Simulation summary

Calculations on a neutral niobium monovacancy (VNb) (site 1 of 3) in rhombohedral Nb7Rh in R-3m (32-atom cell, Rh-rich) with DFT-r2SCAN yield a formation energy of 3.27 eV.
With DFT-HSE06, we obtain for hafnium incorporated on the molybdenum sublattice (HfMo) in A15 Mo3Ge (1 in 24) a substitution energy of -0.41 eV.
Calculations on a (11-20)-oriented surface of trigonal CsCaSbBr6 in P312 (11.0 Å film) with HISS yield an electron affinity of 3.55 eV.
Calculations on chromium incorporated on the antimony sublattice (CrSb) in rhombohedral Sb2Te3 (1 in 14) with TASK (remark: doubtful) yield a theoretical widest gap near the Fermi level of 0.222 eV. Measurements on undoped Sb2Te3 (R-3m) find a band gap of 0.3 eV (300 K).
With DFT-r2SCAN, we obtain for a neutral nitrogen monovacancy (VN) (site 2 of 6) in monoclinic GaAlN2 in Cm (36-atom cell) a mean outward shift of the defect site's first shell of neighbours of -0.046 Å and a largest shift of a host atom of 0.119 Å.
With DFT-PBEsol, we obtain for scandium incorporated on the zirconium sublattice (ScZr) (site 2 of 2) in rhombohedral Zr4Ti2NbN7 in R-3m (25% Sc) a density of states within about 0.4 eV of the Fermi level of 0.354 states/eV per atom.
With DFT-PBEsol, we obtain for a neutral zirconium interstitial (Zr(i)) in hexagonal Mg3Hf3Zr in P6_3/m (28-atom cell, from the pure elements) a formation energy of 2.59 eV.
With r2SCAN+SOC, we obtain for monoclinic Sr2CaPt7Si2 in C2/m a density of states within about 0.4 eV of the Fermi level of 0.345 states/eV per atom.
With DFT-PBEsol, we obtain for a freestanding sheet of SnGe5S6 a mean distance to the nearest neighbour of 2.397 Å, a height between the outermost atoms of 2.759 Å, a lattice constant a of 5.551 Å, a lattice constant b of 8.582 Å, a mean distance from Ge to its 3 nearest neighbours of 2.459 Å and a mean distance from Sn to its 3 nearest neighbours of 2.656 Å.
With DFT-r2SCAN, we obtain for iron incorporated on the chromium sublattice (FeCr) (site 2 of 2) in rhombohedral MnCr2SnO6 in R3 (1 in 8) a net spin moment of the cell of 6 μB and a largest spin moment on one atom of 4.272 μB.
With DFT (LDA), we obtain for a sheet of BiSeBr in P3m1 (2 layers) a cleavage energy of 0.19 J/m2.
With vdW-DF3-opt2, we obtain for Y5RhPd4 in P4/mmm a density of states within about 0.2 eV of the Fermi level of 0.616 states/eV per atom.
With DFT-PBEsol, we obtain for a neutral Sr vacancy (next to 4 Pd, 6 Sr and 3 Zn) in Sr4PdZn3 in Pmm2 (32-atom cell) a density of states within about 0.4 eV of the Fermi level of 0.664 states/eV per atom.
With DFT (LDA), we obtain for a (010)-oriented surface of orthorhombic Ag3SeF2 in Immm (10.3 Å film) a work function of 5.55 eV.
With PET-OMat-S (machine-learned potential), we obtain for FeCo6Pd in P3m1 a shear modulus (Hill average) of 63.26 GPa, a Young's modulus (Hill average) of 167.4 GPa, an elastic constant C11 of 268.2 GPa, an elastic constant C12 of 136.9 GPa, an elastic constant C13 of 81.62 GPa and an elastic constant C33 of 286.8 GPa.
Calculations on a sheet of AuAlClBr3 with DFT-PBEsol (remark: doubtful) yield an ionization energy of 6.56 eV.
With DFT-r2SCAN, we obtain for Ba substituting for Y in beta-Y2Si2O7 in C2/m (1 in 6) a net spin moment of the cell of 1 μB and a largest spin moment on one atom of 0.210 μB.
With PET-MAD-S 1.6 (machine-learned potential), we obtain for tetragonal ScAsTe in P4/nmm a bulk modulus of 68 GPa.
With DFT-r2SCAN, we obtain for monoclinic Pd2AgSn in C2/m a theoretical band gap of 0.00 eV.
With DFT-HSE06, we obtain for a neutral aluminum monovacancy (VAl) (site 2 of 2) in tetragonal HfZr12Al3 in P4/mmm (32-atom cell) a density of states within about 0.4 eV of the Fermi level of 0.836 states/eV per atom.
With DFT-HSE06, we obtain for arsenic incorporated on the phosphorus sublattice (AsP) (site 4 of 4) in orthorhombic In2GaP3 in Pmm2 (1 in 12) a theoretical widest gap near the Fermi level of 1.514 eV and a theoretical gap between filled and empty levels of 1.514 eV.
Calculations on the (100) surface of Mn3Ni in I4/mmm (3.5 Å film) with DFT-PBEsol yield a surface energy of 3.11 J/m2.
With DFT (LDA), we obtain for a (010)-oriented surface of monoclinic Li3TaO4 in C2/m (7.6 Å film) an ionization energy of 7.10 eV.
With DFT-PBEsol, we obtain for a neutral indium monovacancy (VIn) (6-fold site) in rhombohedral In3Sn3Se8 in R-3m (28-atom cell, from the pure elements) a formation energy of 1.44 eV.
Calculations on fluorine incorporated on the oxygen sublattice (FO) (site 1 of 11) in Magnéli phase Ti6O11 (1 in 22) with DFT-r2SCAN yield a substitution energy of 0.37 eV.
With r2SCAN+SOC, we obtain for a (110)-oriented surface of tetragonal LaYAgZn in P4mm (7.7 Å film) a work function of 3.21 eV.
Calculations on a neutral platinum-on-palladium antisite (PtPd) in trigonal Y3PtPd2Sn3 in P31m (27-atom cell) with DFT-r2SCAN yield a density of states within about 0.4 eV of the Fermi level of 0.346 states/eV per atom.
With PBEsol+DMFT, we obtain for a (110)-oriented film of VPt8 (about 12 Å thick, with Pd for the outermost Pt) a largest lasting moment of a d shell in the paramagnet of 0.368 μB, a largest instantaneous moment of a d shell of 1.907 μB and a mass enhancement of the quasiparticles of 1.085.
Calculations on orthorhombic HfZr9Ga6O2 in Amm2 (close pair) with r2SCAN+SOC (remark: doubtful: it includes the strain energy of another functional's geometry) yield an interaction energy of the pair (negative for attraction) of -0.003 eV.
With DFT-HSE06, we obtain for selenium incorporated on the oxygen sublattice (SeO) (next to 2 Mo) in tetragonal La2Mo2O7 in I4_1/amd (1 in 28) a net spin moment of the cell of 16 μB and a largest spin moment on one atom of 1.377 μB.
With DFT-HSE06, we obtain for a (010)-oriented surface of orthorhombic MoIr2 in Cmcm (14.3 Å film) a density of states within about 0.2 eV of the Fermi level of 0.747 states/eV per atom.
With DFT-r2SCAN, we obtain for monoclinic Ba4PbAt4 in C2/m a volume of 53.2 Å³/atom.